Simulation summary

PW6B95-D3(BJ)//ωB97X-D3(BJ) run on the gas-phase ligand exchange Si(CH3)3(N(CH3)2) + Si2H6 → SiH(CH3)3 + CH3N(CH3)SiH2SiH3 (remark: not checked against measurements) finished: enthalpy of reaction at 298 K = 13.9 kJ mol⁻¹